DFT results

crystal & space group & case & theory & remark & result \\
\hline
(111) surface of TiN with a full NH overlayer where the next nitrogen layer would lie & - & F atom (bonded to Ti of the surface) of reacted NF3 (split into F2HN (with H from the slab, with no bond to the surface) and F (on Ti)), coverage 1.08 per nm² & r2SCAN ΔSCF on r2SCAN+rVV10 geometries & not checked against measurements; an idealized termination; other products may be lower & ΔBE(F 1s) vs. F bonded to N in NF$_3$(g) (adsorbate-free surface work function Φ added) -7.30 eV; F 1s BE shift, initial-state part (adsorbate-free surface WF added, reference: F bonded to N in gas-phase NF$_3$) -4.51 eV; electronic relaxation part of the work-function-corrected fluorine 1s XPS shift vs. F attached to N in NF$_3$ vapour (Φ of the adsorbate-free surface added) -2.79 eV \\
hydroxylated monoclinic HfO2(-111), with 2.3 terminal OH, 2.3 bridging OH and 2.3 H2O per nm² & - & F atom (bonded to Mo, and to Hf of the surface; accepting an H bond from O; F-Mo 2.12 Å, F-surface Hf 2.16 Å; one of 2 alike) of intact adsorbed MoF6, coverage 0.76 per nm² & PBEsol ΔSCF on r2SCAN+rVV10 geometries & not checked against measurements; a bond of the surface opens & F 1s core-electron binding energy shift (ΔCEBE) relative to F bound to Mo in an isolated MoF$_6$ molecule -3.55 eV \\
pristine aluminum (111) substrate & - & F atom (bonded to Mo, and to Al of the surface; one of 3 alike) of intact adsorbed MoF6, coverage 0.91 per nm² & PBEsol ΔSCF on r2SCAN+rVV10 geometries & not checked against measurements; at best metastable, as a reacted form is lower & ΔBE(F 1s) vs. F bonded to Mo in MoF$_6$(g) (adsorbate-free surface work function Φ added) -3.63 eV \\
ZrSiO4 & I41/amd & F on O's site next to P on Si's site, charge 0, atom: F with 2 Zr at 2.08 to 2.22 Å and 2 O at 2.41 to 2.47 Å, part of the defect & HSE06 ΔSCF on r2SCAN geometries & such values missed their lab check, which had only other elements & ΔE$_B$(F 1s) relative to F_O (q = +1) -3.30 eV \\
pristine cobalt (0001) substrate & - & F atom (in CF; bonded to C) of reacted CF2 (split into CF (on Co) and F (on Co)), coverage 1.19 per nm² & PBEsol ΔSCF on r2SCAN+rVV10 geometries & not checked against measurements; other products may be lower & ΔBE(F 1s) vs. F bonded to C in CF$_2$(g) (adsorbate-free surface work function Φ added) -4.45 eV \\
pristine titanium (0001) substrate & - & F atom (in C5HF4O2; bonded to C; one of 4 alike) of reacted hexafluoroacetylacetone (enol) (split into C5HF4O2 (on Ti), 2 × F (on Ti) and H (on Ti)), coverage 0.84 per nm² & r2SCAN ΔSCF on r2SCAN+rVV10 geometries & not checked against measurements; other products may be lower & core-level F 1s binding-energy shift (relative to F bonded to C in gaseous Hhfac, a mean over 6 such atoms, after adding the adsorbate-free surface's work function) -1.99 eV; initial-state part of the F 1s shift (relative to F bonded to C in gaseous Hhfac, a mean over 6 such atoms, after adding the adsorbate-free surface's work function) 0.43 eV; final-state (screening) part of the F 1s shift (relative to F bonded to C in gaseous Hhfac, a mean over 6 such atoms, after adding the adsorbate-free surface's work function) -2.42 eV \\
β-Si3N4(0001) with 6.0 OH and 6.0 NH per nm² & - & F atom (bonded to Mo; accepting 2 H bonds from N) of intact adsorbed MoF6, coverage 0.67 per nm² & HSE06 ΔSCF on r2SCAN+rVV10 geometries & not checked against measurements; the surface is metastable, as it has a lower form; a bond of the surface opens; less sure, as electrons probably drifted into a level that the hole pulls down & F 1s core-electron binding energy shift (ΔCEBE) relative to F bound to Mo in an isolated MoF$_6$ molecule -3.54 eV \\
Si0.5Ge0.5(100)-(2×1), with one H on each dimer atom & - & F atom (in F5W; bonded to W; one of 5 alike) of the adsorbed product of the step Si-H* + WF6 → Si-WF5* + HF, coverage 0.82 per nm² & HSE06 ΔSCF on r2SCAN+rVV10 geometries & not checked against measurements; one random arrangement of the alloy; the product may have lower forms; less sure, as electrons probably drifted into a level that the hole pulls down & F 1s core-electron binding energy shift (ΔCEBE) relative to F bound to W in an isolated WF$_6$ molecule -3.74 eV \\
pristine copper (111) substrate & - & F atom (bonded to Nb; F-Nb 1.89 Å; one of 4 alike) of intact adsorbed NbF5, coverage 1.14 per nm² & r2SCAN ΔSCF on r2SCAN+rVV10 geometries & not checked against measurements & ΔE$_B$(F 1s) + Φ(adsorbate-free surface), relative to the average over 5 F bonded to Nb in gaseous NbF$_5$ -3.47 eV; initial-state part of the F 1s shift (relative to F bonded to Nb in gaseous NbF5, a mean over 5 such atoms, after adding the adsorbate-free surface's work function) -0.50 eV; final-state (screening) part of the F 1s shift (relative to F bonded to Nb in gaseous NbF5, a mean over 5 such atoms, after adding the adsorbate-free surface's work function) -2.97 eV \\